| Compound | Case | Functional | Remark | ²⁷Al nuclear quadrupole coupling constant (NQCC) [MHz] | Asymmetry parameter η | Atomic spin population (Voronoi partitioning) [electrons] | net s-electron spin within the atom's projector augmented-wave sphere [electrons] | p-projected spin magnetization within the atom's PAW sphere [electrons] |
|---|---|---|---|---|---|---|---|---|
| corundum (alumina) | $\mathrm{Si_{Al}}$, charge 0, spin 1/2, about C3 symmetry, nucleus: Al with 6 O at 1.85 to 1.97 Å, 3.14 Å from the atom with the most spin, mean of 3 alike | HSE06 | this charge is never the stable one | 1.89 | 0.85 | 0.002 | 0.001 | 0.001 |